TiSi2 (Fddd), free-standing 2.98 nm thick (001) film, with a the shortest axis and c the longest, 14 atomic layers, with 5.1 F atoms/nm² adsorbed in an ordered layer on the top face, 300 K, current along [1-10], by projection on atomic spheres
functional: r²SCAN
surface-state fraction GSS/G of the ballistic conductance (states over 75% localised within 5 Å of the surface): 3 %